## pristine Mo(110), band of the symmetric Mo-N stretch of NH2 bonded to two Mo (one mode per cell) at the reacting site after the step NH3 → NH2* + H* (NH3 dissociates at a bond to H), in-plane cell area of 1.1 nm²
GGA-PBEsol results
remark: such values missed their lab check in r2SCAN+rVV10; the product may have lower forms
ω_harm: 521 cm⁻¹

## α-cristobalite SiO2(101) with 4.9 single silanols per nm², band of the bend of OH bonded to Hf (mixed with the motion of the slab's own bonds; torsion of OH bonded to Si; one mode per cell) at the reacting site before the step Hf-O-H* + ZnEt2 → Hf-O-ZnEt* + C2H6 (earlier: HfCl4 binds at O-H and loses Cl as HCl, then H2O replaces the grafted group's Cl with OH, releasing HCl (three times)), 1.6 nm² cell
r²SCAN+rVV10 results
remark: such values missed their lab check in r2SCAN+rVV10; less sure, as it couples to atoms that were held
ω_harm: 652 cm⁻¹

## bixbyite In2O3 [Ia-3], Si on In's site next to interstitial O, charge +1, C1 symmetry, local vibrational mode: the 4th highest of 5 found about its light atoms
r²SCAN results
remark: its lab check passed, but had no case like this
harmonic vibrational wavenumber: 678 cm⁻¹
harmonic LVM frequency ω with ³⁰Si instead of ²⁸Si as the defect Si atom: 674 cm⁻¹
harmonic vibrational frequency with ¹⁸O substituted for ¹⁶O at the defect O atom: 675 cm⁻¹
ω_harm (¹⁶O→¹⁸O, one O at 1.76 Å from defect Si): 667 cm⁻¹

## pristine Cu(100), band of the rock of CH3 bonded to N (the highest in wavenumber of 4 such; one mode per cell) at the reacting site after the step SiMe3(NMe2) → SiMe3* + NMe2*, in-plane cell area of 1.0 nm²
rev-vdW-DF2 results
remark: such values missed their lab check in r2SCAN+rVV10; the product may have lower forms
ω_harm: 1171 cm⁻¹

## Ru(0001), with a quarter layer of O in hcp hollows (2×2), band of the C-H stretch of CH3 bonded to C (the higher in wavenumber of 2 such; one mode per cell) at the reacting site after the step ZnEt2 → ZnEt* + Et*, 1.0 nm² cell
r²SCAN+rVV10 results
remark: such values missed their lab check in r2SCAN+rVV10; the product may have lower forms
ω_harm: 3010 cm⁻¹
anharmonic frequency (Morse estimate): 2878 cm⁻¹
harmonic freq. (deuterated, H → D): 2194 cm⁻¹

## wurtzite gallium(III) nitride [P6₃mc], Be-F pair (Be_Ga–Fᵢ), charge 0, C1 symmetry, local vibrational mode: the 4th highest of 5, in a phonon gap
r²SCAN results
remark: its lab check passed, but had no case like this
harmonic vibrational wavenumber: 460 cm⁻¹

## MgO (magnesia) [Fm3̄m], B-F pair (B_Mg–F_O), charge -1, C1 but nearly Cs symmetry, local vibrational mode: the only one, mainly a stretch of O-B
r²SCAN results
remark: its lab check passed, but had no case like this
harmonic vibrational wavenumber: 1022 cm⁻¹
ω_harm (defect B: ¹¹B → ¹⁰B): 1048 cm⁻¹
ω_harm (¹⁶O→¹⁸O, one O at 1.42 Å from defect B): 996 cm⁻¹

## otherwise H-covered Si(001)-2×1, band of the rock of SiH3 bonded to Si (mixed with the motion of the slab's own bonds; Si-Cl stretch of Cl bonded to Si; 2 modes per cell) at the reacting site after the step SiH3Cl(g) → SiH3* + Cl* (at the two atoms of one dimer (bare Si and bare Si)), 2.4 nm² cell
r²SCAN+rVV10 results
remark: the product may have lower forms
intensity-weighted mean harmonic frequency: 529 cm⁻¹
harmonic freq. (deuterated, H → D): 467 cm⁻¹